First-principles data

When an unsupported Ø 0.45 nm nanowire with [0001] axial orientation, made of Al3Ir (No. 194) (8 atoms/cell, cell formula Al6Ir2) is calculated with r2SCAN (remark: partly reconstructed from the ideal cut; magnetic here, unlike the bulk, perhaps spuriously; another spin state competes), the largest local magnetic moment on any atom is 0.07 μ_B, the minimum local magnetic moment (negative if antiparallel to the largest) is 0.01 μ_B and the net total of the atom-resolved magnetic moments (8-atom cell) is 0.20 μ_B.